Within r2SCAN+U+rVV10, Cr(NH3)4ICl2 [C2/m, monoclinic] is found to have an electron mass (at 14° from the normal to the bc plane) of 14 m_e, an electron mass (at 14° from c) of 20 m_e and an electron mass (along b) of 28 m_e. KCuCl2 [R-3m] was studied in r2SCAN+rVV10, where its electron mass (in the ab plane) equals 0.85 m_e and its electron mass (along c) equals 0.45 m_e. Ca2TiO4 [I4/mmm, tetragonal] was studied in r2SCAN meta-GGA, where its electron mass (in the ab plane) equals 0.43 m_e. Within r2SCAN meta-GGA, NaEuTi2O6 [Pmn21, orthorhombic] is found to have an electron mass (along b) of 6.8 m_e, an electron mass (along c) of 8.8 m_e and an electron mass (along a) of 27 m_e. Within r2SCAN meta-GGA, Na3ZrF7 [Cm, monoclinic] is found to have an electron mass (at 16° from c) of 28 m_e, an electron mass (along b) of 40 m_e and an electron mass (at 16° from the normal to the bc plane) of 45 m_e. K6OBr4 [R-3c, rhombohedral] was studied in r2SCAN+rVV10, where its electron mass (in the ab plane) equals 0.41 m_e and its electron mass (along c) equals 0.42 m_e. Within r2SCAN meta-GGA, Ba2SrTc2N6 [C2/m, monoclinic] is found to have an electron mass (along c) of 0.87 m_e, an electron mass (along b) of 1.6 m_e and an electron mass (normal to the bc plane) of 7.0 m_e. Within r2SCAN+U, TiVO4 [I41md, tetragonal] is found to have an electron mass (in the ab plane) of 2.0 m_e and an electron mass (along c) of 6.1 m_e. Within r2SCAN+rVV10, TeSe2 [C2, monoclinic] is found to have an electron mass (at 29° from the normal to the ab plane) of 0.10 m_e, an electron mass (at 29° from a) of 0.21 m_e and an electron mass (along b) of 0.25 m_e. NaNd(SeO4)2 [I-4m2] was studied in r2SCAN meta-GGA, where its electron mass (in the ab plane) equals 0.56 m_e and its electron mass (along c) equals 0.58 m_e. Within r2SCAN+rVV10, Tl4SmY3S8 [R-3m, rhombohedral] is found to have an electron mass (in the ab plane) of 1.2 m_e and an electron mass (along c) of 0.68 m_e. Within r2SCAN+rVV10, SnCl4·2H2O [Pbcn] is found to have an electron mass (along c) of 0.54 m_e, an electron mass (along a) of 0.67 m_e and an electron mass (along b) of 1.0 m_e. Within r2SCAN+U+rVV10, VI2Br [C2/m, monoclinic] is found to have an electron mass (along b) of 1.6 m_e, an electron mass (at 3° from [101]) of 3.1 m_e and an electron mass (at 2° from [10−1]) of 12 m_e. Within r2SCAN+rVV10, YSb3Se6 [P21/m] is found to have an electron mass (along b) of 0.24 m_e, an electron mass (at 17° from the normal to the ab plane) of 0.34 m_e and an electron mass (at 17° from a) of 2.3 m_e. Within r2SCAN meta-GGA, YAgSnS4 [Imma, orthorhombic] is found to have an electron mass (along b) of 0.17 m_e, an electron mass (along c) of 0.23 m_e and an electron mass (along a) of 0.27 m_e. Within r2SCAN+U, Magnéli phase V4O7 is found to have an electron mass (at 14° from c) of 1.8 m_e, an electron mass (at 20° from a) of 2.8 m_e and an electron mass (at 23° from the normal to the ac plane) of 18 m_e. Na2HAt [P4/nmm] was studied in r2SCAN meta-GGA, where its electron mass (in the ab plane) equals 0.62 m_e and its electron mass (along c) equals 0.35 m_e. C24H31BN9Tl [R3m, rhombohedral] was studied in r2SCAN+rVV10, where its electron mass (in the ab plane) equals 5.9 m_e and its electron mass (along c) equals 32 m_e. Within r2SCAN+rVV10, Zn2(O2)F4 [C2/m, monoclinic] is found to have an electron mass (along a) of 3.2 m_e and an electron mass (along b) of 7.1 m_e. Rb2Au2ZrTe4 [C222, orthorhombic] was studied in r2SCAN+rVV10, where its electron mass (along a) equals 0.37 m_e, its electron mass (along c) equals 0.49 m_e and its electron mass (along b) equals 1.5 m_e. AgHfO(AsO4) [C2/c] was studied in r2SCAN meta-GGA, where its electron mass (along b) equals 0.37 m_e, its electron mass (at 12° from the normal to the bc plane) equals 0.46 m_e and its electron mass (at 12° from c) equals 0.59 m_e. Fe4O5F3 [P-1] was studied in r2SCAN+U, where its electron mass (at 3° from b) equals 0.45 m_e, its electron mass (at 4° from the normal to the bc plane) equals 3.0 m_e and its electron mass (at 2° from the normal to the ab plane) equals 35 m_e. Rb3VO2S2 [Fmm2, orthorhombic] was studied in r2SCAN+rVV10, where its electron mass (along b) equals 1.1 m_e, its electron mass (along a) equals 2.9 m_e and its electron mass (along c) equals 4.9 m_e. Cu2HfSe3 [C2/m, monoclinic] was studied in r2SCAN meta-GGA, where its electron mass (along b) equals 0.36 m_e, its electron mass (at 15° from [101]) equals 1.1 m_e and its electron mass (at 29° from c) equals 2.9 m_e. FrFeSe2 [C2/c, monoclinic] was studied in r2SCAN+rVV10, where its electron mass (along c) equals 2.1 m_e, its electron mass (normal to the bc plane) equals 9.3 m_e and its electron mass (along b) equals 26 m_e. Within r2SCAN+U, YbNiO3 perovskite [P21/c, monoclinic] is found to have an electron mass (along b) of 1.6 m_e, an electron mass (at 19° from a) of 2.3 m_e and an electron mass (at 19° from the normal to the ab plane) of 5.0 m_e. Within r2SCAN+U+rVV10, K4MnBr6 [R-3c, rhombohedral] is found to have an electron mass (in the ab plane) of 0.43 m_e and an electron mass (along c) of 0.39 m_e. Cs5TcO4F2 [Amm2, orthorhombic] was studied in r2SCAN+rVV10, where its electron mass (along b) equals 0.59 m_e, its electron mass (along c) equals 0.69 m_e and its electron mass (along a) equals 0.88 m_e. Within r2SCAN+U, TiV15O24 [P1] is found to have an electron mass (at 20° from a) of 5.0 m_e and an electron mass (at 8° from [1−10]) of 11 m_e. C12H15ClO3 [P21, monoclinic] was studied in r2SCAN+rVV10, where its electron mass (along b) equals 3.6 m_e, its electron mass (at 3° from the normal to the bc plane) equals 7.3 m_e and its electron mass (at 3° from c) equals 42 m_e. Mn(AsF6)2 [I-42d] was studied in r2SCAN+U, where its electron mass (in the ab plane) equals 0.97 m_e and its electron mass (along c) equals 0.87 m_e. Within r2SCAN meta-GGA, KMg6(P3O10)(P2O7)2 [P21/m, monoclinic] is found to have an electron mass (normal to the bc plane) of 0.47 m_e, an electron mass (along c) of 0.50 m_e and an electron mass (along b) of 0.50 m_e.